| Compound | System | Method | Remark | Result |
|---|---|---|---|---|
| clean α-Al2O3(1-102) | surface Al atom (bonded to 5 O, and to Cl of the adsorbate; 0.3 Å below the adsorbate-free surface's top heavy atom) beside intact adsorbed HfCl4, 0.82 nm⁻² coverage | r²SCAN ΔSCF on r²SCAN+rVV10 geometries | its lab check passed, but had no case like this; its calibration, in a metal, may not carry over | Al 2p3/2 binding energy (referenced to the vacuum level of the adsorbate-free surface, calibrated to one measured line) 79.64 eV |
| clean Al(111) | surface Al atom (bonded to 8 Al, and to C of the adsorbate; 0.2 Å above the adsorbate-free surface's top heavy atom; one of 2 alike) beside the adsorbed product of the step Me* → CH2* + H* (earlier: Me is adsorbed alone), 0.91 nm⁻² coverage | RPBE ΔSCF on r²SCAN+rVV10 geometries | its lab check passed, but had no case like this; the product may have lower forms | E_B(Al 2p3/2) (E_F = 0, calibrated to one experimental line) 72.68 eV; Al 2p3/2 relative binding energy (substrate line set to zero) 0.04 eV |